DFT results

Within PBEsol, ordered SnS0.6Se0.4 (R-3m, no. 166) (lattice parameters set to Pb5S3Se2 values) is found to have a mean distance to the nearest neighbour of 2.983 Å and a mean distance from the Sn site to its 6 nearest neighbours of 2.991 Å.

Within r2SCAN, La3RhAl3Sn2 (P-62m, no. 189) is found to have a density of states within about 0.2 eV of the Fermi level of 0.370 states/eV per atom.

Within PET-OMat-S (machine-learned potential), RuSi2Al6 (P-62m, no. 189) (remark: without LO-TO splitting) is found to have a highest zone-center phonon frequency of 352 cm⁻¹.

SbBP2 (P3m1) was studied in r2SCAN, where its density of states within about 0.2 eV of the Fermi level equals 0.351 states/eV per atom.